Compound; Space group; Theory; Result; observed
triclinic C14H13BrN2PdS; P-1; r²SCAN+rVV10; "quadrupole coupling size (Br) 235 MHz; highest NQR line (Br) 120 MHz"; -
monoclinic MnTlLiCl4; P21/m; r²SCAN+U+rVV10; volume 23.7 Å³ per atom; -
monoclinic Hg2As3Br; C2/c; r²SCAN + SOC; "valence spin splitting 0.00 meV; valence spin splitting coefficient α 0.00 eV Å; conduction spin splitting 0.00 meV; conduction spin splitting coefficient α 0.00 eV Å"; -
Mn5Pd6Cu; Immm; r2SCAN meta-GGA; net magnetic moment 0.00 μB per atom; -
monoclinic PtPSe4; C2/m; r²SCAN+rVV10; "interband ε2 (3 eV) 18; interband ε2 (5 eV) 9.6"; -
tetragonal Al6MoNb; P4/mmm; r2SCAN meta-GGA; resistivity times mean free path along worst axis 92.0 ×10⁻¹⁶ Ω m²; -
LN-type SnZnO3; -; HSE06 hybrid DFT; "computed least direct gap 3.15 eV; computed band gap with spin-orbit coupling 3.14 eV; computed least direct gap with spin-orbit coupling 3.14 eV"; band gap = 3.4 eV
orthorhombic Ga3AgCa4; Pmm2; r2SCAN meta-GGA; "mean Bader charge (Ca) 1.34 e; mean Bader charge (Ag) -1.41 e; mean Bader charge (Ga) -1.32 e"; -
monoclinic RhPoCl; C2/m; r²SCAN+rVV10 shifted to the HSE06 gap; "computed onset above band gap 0.19 eV; onset of direct absorption at 10 per μm 2.04 eV; direct absorption at 589 nm 17 per μm; efficiency of an ideal solar cell 0.5 μm thick by direct absorption 25.2 %"; -
rhombohedral HgLi3Na3Cl8; R-3m; r2SCAN meta-GGA; volume 21.0 Å³ per atom; -
monoclinic Sr2Ge3O8; P21/c; r2SCAN meta-GGA; distance to the next valence band 0.00 eV; -
tetragonal InMo4Ti5; P4/mmm; r2SCAN meta-GGA; "states at the Fermi level per eV per atom of its element (Ti 3d) 1.10; states at the Fermi level per eV per atom of its element (Mo 4d) 1.25; states at the Fermi level per eV per atom of its element (In 5s) 0.029; states at the Fermi level per eV per atom of its element (In 5p) 0.35"; -
tetragonal Au5Mg4Ge; P4/mmm; r2SCAN meta-GGA; "interband ε2 (0.5 eV) 107; interband ε2 (0.75 eV) 72; interband ε2 (1 eV) 45; interband ε2 (1.25 eV) 45; interband ε2 (1.5 eV) 35; interband ε2 (2 eV) 18"; -
FrMnBr3; P63/mmc; r²SCAN+U+rVV10; "electron density of states mass 1.6 m_e; effective density of conduction states at 300 K 5e+19 per cm³; distance to the next conduction band of its spin 0.16 eV; hole mass 4.4 m_e; hole density of states mass 17 m_e; effective density of valence states at 300 K 1.7e+21 per cm³"; -
tetragonal ZnCuTi2; P4/mmm; r2SCAN meta-GGA; "mean Bader basin volume (Ti) 11.8 Å³; mean Bader basin volume (Cu) 17.9 Å³; mean Bader basin volume (Zn) 17.8 Å³"; -
monoclinic NpCuSrSe4; P21/m; r2SCAN meta-GGA; "sizes of spin moments (with spin-orbit coupling, Np) 3.29 μB; net spin moment (with spin-orbit coupling) 3.10 μB per formula unit"; -